r2SCAN ΔSCF on r2SCAN+rVV10 geometries run on bare Si(100) p(2×2) surface with tilted dimers, surface Si atom (bonded to 3 Si, and to C of the adsorbate; 0.4 Å below the adsorbate-free surface's top heavy atom) beside intact adsorbed Pt(MeCp)Me3, coverage 0.85 per nm² (remark: its lab check passed, but had no case like this; partly dissociated, with a bond stretched by over 18%; at best metastable, as a reacted form is lower) finished: Si 2p3/2 XPS peak position on a binding-energy scale zeroed at the adsorbate-free surface's vacuum level and calibrated with one measured line = 104.33 eV, silicon 2p3/2 core-electron binding energy shift (ΔCEBE) from the same level in the substrate = 0.09 eV, Si 2p3/2 core-level shift excluding final-state screening, relative to the same line of the substrate = -0.01 eV, ΔBE_final(Si 2p3/2) vs. substrate peak = 0.10 eV